Computed values

an O vacancy with 2 N in place of 2 O beside it near the interface of amorphous HfO2 on amorphous In2O3 (0.6 Å into the amorphous In2O3 from interface 1) was studied in HISS (remark: one site in one model; shallow levels aren't counted; the defect moves or rebonds away from this site; includes a wider rearrangement of the stack; a more oxidized form may be more stable), where its thermodynamically stable charge state with E_F at the valence band maximum of amorphous In2O3 equals 6 e.